Computed values

| crystal | symmetry | system | method | remark | result |
|---|---|---|---|---|---|
| gas-phase bond fission of MoCl2Br2 yielding MoCl2Br + Br | - | - | CCSD(T)//ωB97X-D3(BJ) | not checked against measurements; some of this molecule's thresholds have a large triples correction | bond dissociation energy at 0 K 2.77 eV |
| amorphous ternary oxide containing indium and gallium in a mole ratio of 3 to 1 | - | O atom (bonded to 4 In; to 3 In and 1 Ga without the defect; 3.07 Å from the defect) at an O vacancy holding one H (charge -1; as H on metal; the missing O was bonded to 4 In; nearest metals Ga at 1.6 Å, In at 2.2 Å, In at 2.3 Å, In at 2.6 Å and In at 3.7 Å) | r2SCAN | not checked against measurements; a learned potential made the glass; it may ionize in a larger cell; metals trap two of the electrons, and in HSE06 such forms are almost never as stable as charge +1; without the cell's charged background, about 0.2 eV higher per unit of positive charge; with the core hole its sign may differ | initial-state O 1s core-level binding energy shift relative to the O average in the defect-free film -0.17 eV; initial-state O 1s core-level binding energy shift relative to the same atom in the defect-free structure -0.20 eV |
| hydroxylated α-Al2O3(0001) surface with 15.3 bridging OH groups per nm² | - | B atom (in B2H5; bonded to 3 H and B, and to O of the surface) of the adsorbed product of the step O-H* + B2H6 → O-B2H5* + H2, coverage 0.73 per nm² | HSE06 ΔSCF on r2SCAN+rVV10 geometries | its lab check passed, but had no case like this; the product may have lower forms | BE(B 1s) relative to E_vac of the surface prior to adsorption (single-line experimental calibration) 195.78 eV |
| c-Si | - | substitutional Sb next to an interstitial H atom, charge 0, atom: Sb with 4 Si at 2.56 to 2.88 Å, part of the defect | HSE06 ΔSCF on r2SCAN geometries | such values missed their lab check, which had only other elements; one k-point can split like atoms by about 0.3 eV | Sb 3d core-level shift with respect to Sb_Si in the +1 charge state -0.90 eV |
| selenium volume diffusion in crystalline fcc silver | - | - | r2SCAN | this method missed its lab check | energy difference between substitutional Se and the most stable state of Se there 0.00 eV; energy of the Se_Ag–V_Ag pair relative to the most stable Se state there 0.60 eV |
| the reactant complex of the gas-phase ligand exchange Pt(MeCp)(CH3)3 + AlH(CH3)2 → PtH(MeCp)(CH3)2 + Al(CH3)3 | - | singlet | ωB97X-D3(BJ) | - | Al–C separation for the bond created by the reaction 3.75 Å; bond order (Mayer) of the Al–C bond formed on going from reactants to products 0.00 |
| co-substituted layered hexagonal GaN (no buckling allowed) with Zn at a cation fraction of 4.17% and O at an anion fraction of 4.17% | - | stress-free, one quasi-random Ga46Zn2N46O2 cell | LDA | not checked against measurements | total energy difference with respect to the wurtzite phase 460.1 meV per formula unit |
| RuAl | Pm-3m | (2 -1 1) surface, unreconstructed, vicinal to Al-ended (100), third lowest-energy edge termination in PBEsol at midway chemical potentials, whose least coordinated atom is Ru with 8 neighbours, with 1 fewer Al atom per period than the crystal and its terraces would have | RPBE on rescaled PBEsol geometries | not checked against measurements | work function φ 4.42 eV |
| CH3-terminated amorphous SiO2 (4.1 Si-CH3 nm⁻²) | - | O atom (in C5H10O2; bonded to C, and to Si of the surface) of reacted tBuCOOH (turned into C6H13O2 (with CH3 from the slab, on Si)), coverage 0.69 per nm² | HSE06 ΔSCF on r2SCAN+rVV10 geometries | its lab check passed, but had no case like this; one small patch, and a learned potential made the glass; other products may be lower | BE(O 1s) relative to E_vac of the surface prior to adsorption (single-line experimental calibration) 536.76 eV; O 1s BE shift from the substrate signal -0.52 eV |
| TaCl5(ads) on TiN(111) with oxygen termination (1 ML, next nitrogen sites) and an H:O ratio of 1:3 in the terminating layer, H being bound to O | - | coverage 1.08 per nm², intact | r2SCAN+rVV10 | an idealized termination; a bond of the surface opens | shortest adsorbate–surface Cl–Ti distance 2.40 Å; shortest adsorbate–surface Ta–H distance 1.80 Å; shortest donor-H-to-acceptor distance in O-H···Cl hydrogen bonds from the surface 2.58 Å; largest adsorption-induced change in Ta-Cl bond length 0.282 Å |
| O at an interstitial site in amorphous In-Zn oxide (In:Zn = 5:1 at. ratio) | - | at a site where it rests at charge 0 as a peroxide ion, with O bonded to In at 2.13 Å, In at 2.21 Å, and O bonded to In at 2.14 Å, In at 2.33 Å, In at 2.63 Å | HSE06 | a learned potential made the glass; not checked against measurements, and a related check on crystals missed; the RPA puts such levels lower in energy; one site in one model | (0/2-) thermodynamic transition level below the conduction band edge 0.37 eV |
| a-InGaZnO (In:Ga:Zn = 3:1:2) | - | In atom (bonded to 6 O at 2.13 to 2.42 Å), defect-free, quenched sample 7 | LAK on r2SCAN geometries | such values missed their lab check, which had only other elements; a learned potential made the glass | ¹¹⁵In quadrupolar coupling constant C_Q 243 MHz |